Ag2S (Cmcm, #63) by PBEsol+U (remark: doubtful: it relaxed to a cell whose proportions differ from the given one's by over 8%) -> bulk modulus B_0 33 GPa
Li2TaSbO6 (R-3, #148) by GGA-PBE -> elastic Debye temperature θ_D 601.7 K
TiReS4, sheet, in-plane ε_xx = ε_yy = -0.75% by GGA-PBEsol -> N(E) within ~0.2 eV of E_F 0.345 states/eV per atom, energy relative to the unstrained structure 1.790 meV/atom, mean normal membrane stress (tension positive) -1.127 N/m
Sr3ZrSn2O9 (Cmmm) by GGA-PBEsol -> theoretical energy band gap 2.60 eV